First-principles data

With r²SCAN, we obtain for AgCuIn (F-43m) a bulk modulus of 81 GPa.
With EAM (force field), we obtain for TaWMoAl (F-43m) a bulk modulus of 206 GPa.